crystal & space group & theory & computed band gap [eV] \\
\hline
RbSr2Ta3O10 & P4/mmm & HSE06 & 3.54 \\